First-principles data

At the r2SCAN+rVV10 level, a C atom (in a molecule with no bond to the surface; bonded to 2 C and 2 Co) of intact adsorbed dicobalt hexacarbonyl tert-butylacetylene on (0001) face of beta-Si3N4 bearing 6.0 NH2 and 6.0 NH species per square nanometre (0.67 nm⁻² coverage) shows a length of the shortest carbon–carbon bond of 1.34 Å, a largest bonded C–C distance of 1.50 Å, an internuclear distance of the carbon-cobalt bond of 1.97 Å and a z − z(top heavy atom of the adsorbate-free surface) of 3.4 Å.
According to r2SCAN+rVV10, a C atom (in C7H9O3Ru; bonded to 3 C and Ru) of the adsorbed product of the step O-Ru(EtCp)* + O3 → O-Ru(EtCpO3)* (earlier: Ru(EtCp)(dmpd) binds at O-H and loses dmpd as Hdmpd; dmpd = 2,4-dimethylpentadienyl) on α-cristobalite SiO2 (101) with silanol number α_OH = 4.9 nm⁻² (single silanols) (0.61 nm⁻² coverage) (remark: the product may have lower forms) has a length of the shortest carbon–carbon bond of 1.45 Å, a largest bonded C–C distance of 1.51 Å, an internuclear distance of the carbon-ruthenium bond of 2.10 Å and a z − z(top heavy atom of the adsorbate-free surface) of 2.2 Å.